Simulation summary

Task: estimate the GGA-PBEsol result for Pb<sub>2</sub>HgS<sub>2</sub>Se (P-3m1, #164).
Answer: lowest optical phonon at the zone centre (negative if imaginary) 46.54 cm⁻¹

Task: estimate the r2SCAN+rVV10+SOC result for CoGe (Pnma) (-3% biaxial strain in the (010) plane, other dimensions held).
Answer: density of states within about 0.2 eV of the Fermi level 0.727 states/eV per atom, energy relative to the unstrained cell 33.50 meV/atom and mean in-plane stress, positive in tension -15.11 GPa